Calculated properties

formula	case	functional	remark	electric quadrupole coupling constant C_Q of the O-17 nucleus [MHz]	ηQ
amorphous InGaZnO4 of low density (5.53 g/cm³)	O atom (neighbours In at 2.07 Å (which has 6 O), In at 2.10 Å (5 O), In at 2.12 Å (5 O); 2.43 Å from the defect) at an O vacancy (charge +2; the missing O was bonded to 2 In, 1 Ga and 1 Zn; nearest metals Zn at 2.2 Å, In at 2.5 Å, In at 2.6 Å, Ga at 3.0 Å and Ga at 3.3 Å)	r²SCAN	such values missed their lab check; a learned potential made the glass; includes a lasting rearrangement of the glass	3.38	0.54